DFT results

With HSE06, we obtain for Nb$_{2}$HfSi$_{6}$ (C222, orthorhombic) a theoretical bandgap energy of 0.00 eV.

Calculations on SnLiRbCl$_{6}$ (P312, trigonal) (biaxial ε$_{∥}$ = +0.8%, (0001) plane) with HSE06 yield a theoretical bandgap energy of 4.46 eV.

Calculations on AgIrTi$_{4}$ (P4/mmm, tetragonal) with HSE06 yield a theoretical bandgap energy of 0.00 eV.

Calculations on MgBaOPo (P6$_{3}$mc, hexagonal) (biaxial ε$_{∥}$ = +3%, (0001) plane) with HISS+SOC yield a theoretical bandgap energy of 2.17 eV.

With PBEsol, we obtain for Hg$_{7}$S$_{6}$Se (R3m, rhombohedral) a theoretical bandgap energy of 0.00 eV.

With LAK, we obtain for Cs2SrPbBi2 (P-4m2) a theoretical bandgap energy of 0.00 eV.

With r²SCAN-L, we obtain for Ag$_{2}$PdY$_{3}$ (P4/mmm, tetragonal) (under 1.5 GPa pressure) a theoretical bandgap energy of 0.00 eV.

With PBEsol, we obtain for In5C3N (P63mc) a theoretical bandgap energy of 0.00 eV.

With RS-DDH, we obtain for SnSc$_{2}$MgN$_{4}$ (I$\bar{4}$2m, tetragonal) a theoretical bandgap energy of 3.36 eV.

Calculations on Zn$_{3}$HgMg$_{2}$Se$_{6}$ (P3m1, trigonal) with evGW0@r²SCAN yield a theoretical bandgap energy of 1.53 eV.

With evGW@r²SCAN, we obtain for β-BeO a theoretical bandgap energy of 11.05 eV. Experiment gives BeO (P63mc) a band gap of 10.6 eV.

Calculations on Mg2PtPd (P4/mmm) with HSE12s yield a theoretical bandgap energy of 0.00 eV.